Simulation summary

Q: What does DFT (r2SCAN) give for Cu-site Te (TeCu) in 2H-CuAlO2 (P6_3/mmc, #194) (1 in 8) (remark: doubtful)?
A: The substitution energy is 0.77 eV.

Task: estimate the hybrid DFT (HSE06) result for triclinic Cu2Ag2Al3 (P1, #1).
Answer: calculated band gap 0.00 eV

Q: What does DFT (LDA) give for Se-site Ta (TaSe) (site 2 of 2) in ε-InSe (1 in 16) (remark: doubtful)?
A: The net spin moment of the cell is 0.285 μB and the largest spin moment on one atom is 0.095 μB.

Q: What does SG4 give for a neutral Cu interstitial in InGa5N5As (Cm) (36-atom cell)?
A: The density of states within about 0.4 eV of the Fermi level is 0.102 states/eV per atom.

Task: estimate the DFT-PBEsol result for WAlO4 (P-3m1).
Answer: energy of formation -2.08 eV/atom

Task: estimate the hybrid DFT (HSE06) result for a sheet of CoCl3 (R-3) (3 layers).
Answer: calculated band gap 3.41 eV

Task: estimate the hybrid DFT (HSE06) result for a neutral P vacancy (site 2 of 3) in Sr2AgCu3P4 (P-4m2) (30-atom cell, from the pure elements) (remark: doubtful: it includes the strain energy of another functional's geometry).
Answer: defect formation energy -0.12 eV

Q: What does HSE03 give for F-site O (OF) in tetragonal RbF2 (I4/mmm, #139) (1 in 16)?
A: The density of states within about 0.4 eV of the Fermi level is 0.943 states/eV per atom.